{"formula": "Nb2 Zr1", "sg": "P6_3/mmc, no. 194", "xc": "r²SCAN", "remark": "metallic, and in good metals electrons carry most of the heat", "Pugh's ratio B/G": 4.77, "longitudinal wave speed c_L [km s⁻¹]": 4.93, "shear wave velocity [km s⁻¹]": 1.99, "Debye sound velocity v_D [km s⁻¹]": 2.26, "Debye temperature (Θ_D) [K]": 248, "minimum phonon thermal conductivity [W/m·K]": 0.67}